Computed values

GaP (F-43m), coherent twin boundary on (111), a rotation twin by LDA on r2SCAN geometries (remark: not checked against measurements) => fault energy per unit area 17.0 mJ/m²
SiC (F-43m), intrinsic stacking fault on (111), under 3% compressive strain along the plane's normal, counting the work against that constant stress by PBEsol on r2SCAN geometries (remark: not checked against measurements) => fault energy per unit area 24.5 mJ/m²
cubic boron nitride (BN) (F-43m, #216), twin lamella with a thickness of 3d (d = interplanar spacing) on (111), both boundaries taken together by PBEsol on r2SCAN geometries (remark: not checked against measurements) => fault energy per unit area 155 mJ/m²
hexagonal indium(III) phosphide (InP) (P6$_3$mc, #186), (11-20) prismatic stacking fault, R = 1/2[1-101] by PBEsol on r2SCAN geometries (remark: not checked against measurements) => fault energy per unit area 373 mJ/m²